Calculated properties

At the rev-vdW-DF2 level, the reaction acac* → CH3C(O)CHC(CH2)O* + H* on Al/Cu-terminated θ-CuAl2(101) (acac: acetylacetonate) shows a TS C···H distance (bond cleavage) of 1.70 Å, an imaginary frequency of the transition state (magnitude, rigid slab) of 911 cm⁻¹, a net Bader charge on the adsorbate in the activated complex of -1.77 e and a zero-point energy correction to the forward activation energy of -0.19 eV.

According to harmonic transition-state theory on r2SCAN+rVV10//rev-vdW-DF2, the reaction CH3CH2I* → CH3CHI* + H* on Ir(111) precovered with 2.9 PF3 per nm² (1.03 nm² cell) (remark: the same calculation in rev-vdW-DF2 missed its lab check on clean surfaces' barriers; an adsorbed state may be short-lived; further bonds break past the saddle) has a base-10 logarithm of the per-site reverse rate constant in s⁻¹ at 300 °C and unit coverages of 5.4.

At the r2SCAN+rVV10 level, rocksalt-structured ZnO with substitutional Al (12.5% of cation sites) and charge-compensating cation vacancies (6.25% of cation sites) (zero pressure, one Zn39Al6O48 SQS) shows a lattice constant a of 4.216 Å.

According to HISS, O_i near the a-Al2O3/a-In3GaZn2O8 interface (2.5 Å into the amorphous In3GaZn2O8 from interface 2, bonded to 1 Ga + 2 In + 1 Zn at charge +1, bonded to 3 In + 1 Zn at charge -2) (remark: one site in one model; one charge is only metastable; the glass itself may hold the carrier; not converged with the cell's size; the same calculation in HSE06 missed its lab check) has a (0/-1) charge transition level above the a-In3GaZn2O8 VBM of 3.20 eV.

According to PBEsol ΔSCF on HSE06 geometries, an O atom (bonded to 3 Al at 1.74 to 1.90 Å; 2.2 Å from the defect's centre; 3.0 Å into the amorphous Al2O3 from the interface at the Ga face (0001) of Al0.25Ga0.75N) at an O vacancy (charge 0; 3.6 Å into the amorphous Al2O3 from the interface at the Ga face (0001) of Al0.25Ga0.75N) in a stack of Al2O3 on (0001)-oriented Al0.25Ga0.75N (remark: atoms' shifts narrowly missed their lab check; one small model of the interface; the glass has partly ordered) has an O 1s core-level shift relative to the same atom in the defect-free structure of 0.10 eV, an O 1s binding-energy shift excluding final-state screening, vs. the same atom with no defect of 0.30 eV and a final-state (screening) contribution to the O 1s binding energy shift relative to the same atom in the defect-free structure of -0.20 eV.

According to DD-r2SCAN, substitutional Be adjacent to a vacancy in diamond (C) (M_tot = 1 μ_B at q = +1, M_tot = 0 μ_B at q = 0) (remark: such barriers missed their lab check, and real ones can be far lower) has a classical hole capture barrier at charge 0 from the configuration coordinate diagram of 0.00 eV and a ΔE_b for h⁺ capture (Marcus), initial charge state 0 of 0.00 eV.

According to DD-PBE0 on HSE06 geometries, Mn incorporated on the Ga sublattice adjacent to a vacancy on the N sublattice in GaN (charge +1, spin 2, about Cs symmetry, nucleus: Ga with 4 N at 1.94 to 1.96 Å, 3.13 Å from the atom with the most spin, mean of 2 alike) has a ⁶⁹Ga nuclear quadrupole coupling eQV_zz/h of 6.96 MHz and an atomic spin population (Voronoi partitioning) of 0.010 electrons.

At the rev-vdW-DF2 level, the band of the bend of OH bonded to Si (mixed with the Si-O stretch of OH bonded to Si; motion of the slab's own bonds; one mode per cell) at the reacting site before the step B-O-H* + Hf(NMe2)4 → B-O-Hf(NMe2)3* + HNMe2 (earlier: BCl3 binds at O-H and loses Cl as HCl, then H2O replaces the grafted group's Cl with OH, releasing HCl (twice)) on α-cristobalite SiO2(101) with 4.9 single silanols per nm² (1.6 nm² cell) (remark: such values missed their lab check in r2SCAN+rVV10) shows a harmonic frequency of 866 cm⁻¹.

At the DD-PBE0 on HSE06 geometries level, S incorporated on the P sublattice adjacent to a vacancy on the Ga sublattice in GaP (charge 0, spin 1, about C3v symmetry, nucleus: P with 4 Ga at 2.36 to 2.37 Å, 3.91 Å from the atom with the most spin, mean of 3 alike) (remark: the isotropic part lacks core polarization) shows an A_iso(³¹P) of 9.51 MHz and a b(³¹P) (A∥ = a + 2b) of 6.63 MHz.

At the DFT (r2SCAN) level, an O atom (bonded to 1 In and 3 Zn; 2.63 Å from the defect) at interstitial H (charge +1; as a hydroxyl; nearest metals Zn at 2.4 Å, Zn at 2.5 Å, Zn at 2.6 Å, Zn at 2.7 Å and In at 2.7 Å) in amorphous In-Zn mixed oxide with a molar In-to-Zn ratio of 1:2 (remark: not checked against measurements; a learned potential made the glass; without the cell's charged background, about 0.2 eV higher per unit of positive charge; with the core hole its sign may differ) shows an initial-state O 1s core-level binding energy shift relative to the O average in the defect-free film of 0.15 eV and an initial-state chemical shift of the O 1s XPS binding energy from the same atom's defect-free value of 0.18 eV.

At the LAK ΔSCF on r2SCAN geometries level, an O atom (neighbours Ga at 1.91 Å (which has 3 O), Zn at 2.06 Å (4 O), In at 2.11 Å (5 O), In at 2.34 Å (6 O); 3.21 Å from the defect) at interstitial H (charge -1; as H on metal; nearest metals Ga at 1.6 Å, Zn at 1.8 Å, In at 2.5 Å, Zn at 2.7 Å and Ga at 3.1 Å) in a-In–Ga–Zn–O with cation ratio In:Ga:Zn = 4:1:1 (remark: not checked against measurements; a learned potential made the glass; usually not the lowest form at this charge; includes a lasting rearrangement of the glass; without the cell's charged background, about 0.2 eV higher per unit of positive charge) shows an O 1s core-level binding energy shift relative to the O average in the defect-free film of 0.35 eV.

At the binary-encounter-Bethe (BEB) theory on G0W0 levels//ωB97X-D3(BJ) level, gaseous TeMe(NHtBu) (name: (tert-butylamido)(methyl)tellurium) (remark: not checked against measurements) shows an electron energy at the peak of the ionisation cross section of 66 eV.